First-principles data

BaCu2GeS3Se (P1), -1% biaxial strain in the (100) plane by r2SCAN -> energy relative to the unstrained structure 1.245 meV/atom, average in-plane stress (σ_xx + σ_yy)/2 (tensile > 0) -0.872 GPa
NbVFe (Imma), -1.2% biaxial strain in the (010) plane by PET-OMat-S (machine-learned potential) -> energy relative to the unstrained structure 3.330 meV/atom, average in-plane stress (σ_xx + σ_yy)/2 (tensile > 0) -3.238 GPa
AgCuIn2Te4 (I-42m), +2% biaxial strain in the (001) plane by r2SCAN -> energy relative to the unstrained structure 3.842 meV/atom, average in-plane stress (σ_xx + σ_yy)/2 (tensile > 0) 0.940 GPa
Mo1 S1 Te1 (R3m, no. 160), +2% equibiaxial strain in (0001), other strain components zero by r2SCAN+D3(BJ) -> energy relative to the unstrained structure 10.60 meV/atom, average in-plane stress (σ_xx + σ_yy)/2 (tensile > 0) 4.054 GPa
Ba1 Ca1 F2 (R-3m, no. 166), +1.6% [11-20] uniaxial strain by CAM-B3LYP -> energy relative to the unstrained structure 0.681 meV/atom, uniaxial stress (tension positive) 0.760 GPa
Ag2 Ga2 S1 Se1 Te2 (C2, no. 5), +1% equibiaxial strain in (001), other strain components zero by PBEsol -> energy relative to the unstrained structure 1.770 meV/atom, average in-plane stress (σ_xx + σ_yy)/2 (tensile > 0) 1.088 GPa
Mg5 O6 Zn1 (R32, no. 155), +1% equibiaxial strain in (0001), other strain components zero by rigid-ion Morse (force field) -> energy relative to the unstrained structure 2.161 meV/atom, average in-plane stress (σ_xx + σ_yy)/2 (tensile > 0) 3.002 GPa
alpha-silver gallium oxide (R-3m, no. 166), -3% [1-100] uniaxial strain by PBEsol -> energy relative to the unstrained structure 7.586 meV/atom, uniaxial stress (tension positive) -6.443 GPa
As1 In2 P1 (R3m, no. 160), biaxially strained by +3% in the (0001) plane by PET-OMat-S (machine-learned potential) -> energy relative to the unstrained structure 16.84 meV/atom, average in-plane stress (σ_xx + σ_yy)/2 (tensile > 0) 3.071 GPa
magnesium cyanamide (R-3m, no. 166), biaxially strained by +2% in the (0001) plane by PBEsol -> energy relative to the unstrained structure 4.290 meV/atom, average in-plane stress (σ_xx + σ_yy)/2 (tensile > 0) 3.247 GPa
C15 YbCo2, biaxially strained by +3% in the (001) plane by SevenNet-0 (machine-learned potential) -> energy relative to the unstrained structure 2.050 meV/atom, average in-plane stress (σ_xx + σ_yy)/2 (tensile > 0) 0.930 GPa
FeCu4S4 (I-42m), +3% uniaxial strain along [001] by MACE-MPA-0 (machine-learned potential) -> energy relative to the unstrained structure 2.893 meV/atom, uniaxial stress (tension positive) 1.873 GPa